Computed values

Task: estimate the r2SCAN+rVV10 result for C<sub>16</sub>H<sub>14</sub>Cl<sub>3</sub>N<sub>3</sub>O (P-1).
Answer: electron effective mass for density of states calculations 8.4 mₑ, 300 K effective density of conduction-band states N<sub>C</sub> 6.1e+20 per cm³, E<sub>CB2</sub> − E<sub>CB1</sub> 0.00 eV, effective mass (holes) 4.4 mₑ, m*<sub>DOS</sub>,h 6.5 mₑ and effective density of states at the valence band edge at 300 K 4.2e+20 per cm³

Task: estimate the DFT (r2SCAN) result for AuPuO<sub>5</sub> (P-1).
Answer: electron effective mass for density of states calculations 1.1 mₑ, 300 K effective density of conduction-band states N<sub>C</sub> 3.1e+19 per cm³, energy separation to the next conduction band of the same spin 0.55 eV, effective mass (holes) 1.5 mₑ, m*<sub>DOS</sub>,h 2.5 mₑ and effective density of states at the valence band edge at 300 K 1e+20 per cm³